Simulation summary

r²SCAN+rVV10 shifted to the HSE06 gap gives Tl4OF2 (I-42m, tetragonal) a long-wavelength refractive index of 2.51, an ε_inf of 6.30, an optical constant n at 589 nm of 3.12, a Δn(λ → ∞) of 0.221, a birefringence (λ = 589 nm) of 0.616 and an optical absorption edge at 1 μm⁻¹ (direct transitions only) of 2.14 eV.
hybrid DFT (HSE06) predicts that C4H9N9O5 (P-1) has a calculated VBM–CBM gap of 2.7 eV.
DFT (r2SCAN) predicts that Pt2SnSb (P-6m2) has an imaginary part of the interband dielectric function at 3 eV of 8.5 and an imaginary part of the interband dielectric function at 5 eV of 9.8.
DFT (r2SCAN) gives Pt2Y3La (Pmc2_1, orthorhombic) a number of 5d electrons per platinum atom in filled states of 8.9 and a platinum 5d band centre (filled states only, Fermi level at zero) of -3.56 eV.